Calculated properties

compound	case	method	remark	result
amorphous SiO2 with 4.1 OH/nm²	reaction [C2H3O2]* + HfCp2Cl2 → Cl* + [C2H3O2]Hf(C5H5)2Cl (HfCp2Cl2 = dichlorobis(cyclopentadienyl)hafnium) at a full inhibitor layer of acetic acid (bound by AcOH + OH* → C2H3O2* + H2O; 3.4 per nm²), less one molecule per cell,, surface cell area 1.45 nm²	optB88-vdW//r2SCAN+rVV10	not checked against measurements; one patch of a glass that a learned potential made; the slab has a lower form	TS energy relative to separated reactants 1.18 eV; reaction barrier from the adsorbed state 2.39 eV; energy change of reaction from isolated reactants to adsorbed products -0.46 eV; energy of the separated products relative to the separated reactants 0.45 eV
amorphous HfO2 with 6.7 OH per nm²	reaction O-H* + Hf(NMe2)4 → O-Hf(NMe2)3* + HNMe2 (Hf(NMe2)4 = tetrakis(dimethylamido)hafnium) at a full inhibitor layer of butylphosphonic acid (bound by BuPO3H2 + OH* → PC4H10O3* + H2O; 3.3 per nm²), 1.19 nm² cell	HSE06-D3(BJ)//r2SCAN+rVV10	not checked against measurements; from a constrained structure, not a true saddle; one patch of a glass that a learned potential made	TS energy relative to separated reactants 1.62 eV; reaction barrier from the adsorbed state 2.42 eV; inhibitor-induced shift in transition-state energy (inhibited minus uninhibited surface, each at its best site) 3.67 eV
bare ruthenium(0001)	reaction [C5H14NSi]* + Hf(OiPr)4 → OiPr* + [C5H14NSi]Hf(OiPr)3* (Hf(OiPr)4 = tetraisopropoxohafnium) at a full inhibitor layer of (dimethylamino)trimethylsilane (bound by SiMe3(NMe2) → SiC5H14N* + ½ H2; 1.9 per nm²), surface cell area 1.57 nm²	optB88-vdW//r2SCAN+rVV10	not checked against measurements; an unconfirmed saddle	TS energy relative to separated reactants 1.14 eV; reaction barrier from the adsorbed state 1.91 eV
amorphous Al2O3 with 7.2 OH/nm²	reaction MoCl5 → MoCl4* + Cl* at a full inhibitor layer of methanethiol (bound by MeSH + OH* → CH3S* + H2O; 4.5 per nm²), surface cell area 1.11 nm²	HSE06-D3(BJ)//r2SCAN+rVV10	not checked against measurements; from a constrained structure, not a true saddle; one patch of a glass that a learned potential made; the slab has a lower form	TS energy relative to separated reactants -0.02 eV; reaction barrier from the adsorbed state 1.65 eV; inhibitor-induced shift in transition-state energy (inhibited minus uninhibited surface, each at its best site) 1.94 eV
a-Si3N4 slab terminated by NH2 (4.3 nm⁻²) and NH (4.3 nm⁻²)	reaction Mo(CO)6 → MoC6O6(NH2)* (in which the surface's Si-N bond parts, with what it took from the surface in brackets) at a full inhibitor layer of benzenethiol (bound by PhSH + NH2* → C6H5S* + NH3; 3.4 per nm²), less one molecule per cell,, surface cell area 1.16 nm²	ωB97M-V//r2SCAN+rVV10	not checked against measurements; its edge-sharing tetrahedra may be unusually reactive; one patch of a glass that a learned potential made; the slab has a lower form	TS energy relative to separated reactants 1.29 eV; reaction barrier from the adsorbed state 1.81 eV; inhibitor-induced shift in transition-state energy (inhibited minus uninhibited surface, each at its best site) 0.12 eV; energy change of reaction from isolated reactants to adsorbed products -0.16 eV
bare tungsten(110)	reaction Hf(NMe2)4 → C8H23HfN4* + H* (by C-H scission; Hf(NMe2)4 = tetrakis(dimethylamido)hafnium) at a full inhibitor layer of pyrrole (bound by pyrrole → C4H4N* + ½ H2; 4.7 per nm²), less one molecule per cell,, surface cell area 1.48 nm²	rev-vdW-DF2//r2SCAN+rVV10	not checked against measurements	TS energy relative to separated reactants -0.19 eV; reaction barrier from the adsorbed state 0.77 eV; inhibitor-induced shift in transition-state energy (inhibited minus uninhibited surface, each at its best site) 2.85 eV; energy change of reaction from isolated reactants to adsorbed products -0.43 eV
clean TiN(100)	reaction Mo(PhEt)2 → Mo(PhEt)* + PhEt* (Mo(PhEt)2 = bis(ethylbenzene)molybdenum) at a full inhibitor layer of trimethoxy(propyl)silane (bound by Si(nPr)(OMe)3 → SiC5H13O2* + CH3O*; 1.7 per nm²), surface cell area 1.78 nm²	rev-vdW-DF2//r2SCAN+rVV10	not checked against measurements; from a constrained structure, not a true saddle	TS energy relative to separated reactants 4.35 eV; reaction barrier from the adsorbed state 4.84 eV; inhibitor-induced shift in transition-state energy (inhibited minus uninhibited surface, each at its best site) 4.14 eV
amorphous hydrogenated silicon carbonitride (a-SiCN:H) containing 39 at.% hydrogen (Si36N22C28H54 model)	reaction Si-N + HBr → Si-Br + H-N of one molecule with one Si-N bond, one bond selected for low product energy, r = 1.79 Å, CN(attacked Si) = 4 N, CN(leaving N) = 3 Si, angles to the bond at the leaving atom 112° and 127°	PBE0-D3(BJ) on r2SCAN+rVV10 geometries	barely checked against measurements; the glass is a bond-switching model; probably about 0.2 eV too low, to judge by coupled cluster on molecules	transition-state energy relative to the gas-phase molecule and pristine glass 3.39 eV; activation barrier ΔE‡ referenced to the molecule's most stable precursor state at the bond 3.81 eV